Q: What does r2SCAN meta-GGA give for Ge2 Ni3 Rh1 (#26)?
A: The states at the Fermi level per eV per atom of its element (Ni 3d) is 0.33, the states at the Fermi level per eV per atom of its element (Rh 4d) is 0.43, the states at the Fermi level per eV per atom of its element (Ge 4s) is 0.027 and the states at the Fermi level per eV per atom of its element (Ge 4p) is 0.15.

Task: estimate the r2SCAN meta-GGA result for In6 Sn5 (#12).
Answer: states at the Fermi level per eV per atom of its element (In 5s) 0.10, states at the Fermi level per eV per atom of its element (In 5p) 0.28, states at the Fermi level per eV per atom of its element (Sn 5s) 0.068 and states at the Fermi level per eV per atom of its element (Sn 5p) 0.44

Q: What does r2SCAN+rVV10 shifted to the HSE06 gap give for C6H5N5 (P-1)?
A: The onset of direct absorption at 1 per μm is 4.89 eV, the theoretical onset above band gap is 0.05 eV, the onset of direct absorption at 10 per μm is 4.97 eV, the direct absorption at 589 nm is 0.00 per μm and the efficiency of an ideal solar cell 0.5 μm thick by direct absorption is 0.0 %.

Task: estimate the r2SCAN meta-GGA result for Ga1 Mn2 Pd5 (#55).
Answer: electrons per atom (filled shells, Mn 3d) 5.4, band centre from the Fermi level (filled shells, Mn 3d) -3.21 eV, electrons per atom (filled shells, Pd 4d) 9.4, band centre from the Fermi level (filled shells, Pd 4d) -3.15 eV, electrons per atom (filled shells, Ga 4s) 1.2 and band centre from the Fermi level (filled shells, Ga 4s) -7.30 eV

Task: estimate the r2SCAN+rVV10 result for Ge1 S3 Se1 Zr1 (#36).
Answer: elastic constant (C11) 130 GPa, elastic constant (C12) 16.5 GPa, elastic constant (C13) 14.6 GPa, elastic constant (C22) 33.8 GPa, elastic constant (C23) 14.3 GPa and elastic constant (C33) 74.4 GPa

Q: What does r2SCAN meta-GGA give for SrNi2Rh3 (P6/mmm)?
A: The mean Bader basin volume (Sr) is 16.5 Å³, the mean Bader basin volume (Ni) is 12.6 Å³ and the mean Bader basin volume (Rh) is 18.2 Å³.

Task: estimate the r2SCAN meta-GGA result for Ag2 Sn2 Sr1 (#139).
Answer: field gradient Vzz (Sn) 7.07 ×10²¹ V/m² and field gradient's asymmetry (Sn) 0.00

Q: What does r2SCAN+rVV10 give for Na4LiBi5 (P4/mmm)?
A: The states at the Fermi level per eV per atom of its element (Bi 6s) is 0.031 and the states at the Fermi level per eV per atom of its element (Bi 6p) is 0.58.

Q: What does r2SCAN+U+rVV10 give for F6 Hg3 Mn1 O2 (#164)?
A: The electron mass (in the ab plane) is 0.78 m_e and the electron mass (along c) is 1.6 m_e.

Task: estimate the r2SCAN+rVV10 result for As2 Ba2 Mg2 O1 (#194).
Answer: nearest neighbours (Mg–O) 2.00 Å, nearest neighbours (Ba–O) 2.62 Å, nearest neighbours (Mg–As) 2.71 Å and nearest neighbours (Ba–As) 3.38 Å

Q: What does r2SCAN meta-GGA give for Cu3 Na1 Te2 (#166)?
A: The theoretical least direct gap with spin-orbit coupling is 0.40 eV.

Q: What does r2SCAN meta-GGA give for Fe3 Ti2 Zr1 (#123)?
A: The net magnetic moment is 0.4 μB/atom.